Simulation summary

When Rb2InBiI6 (space group R-3) is calculated with MS-B86bl, the cell volume per atom is 51.8 Å3/atom.